Computed values

DFT-r2SCAN gives Al7P4Sb3 (R3m) an electron effective mass of 0.37 m₀. DFT-r2SCAN gives chalcopyrite ZnSiN2 an electron effective mass of 0.33 m₀.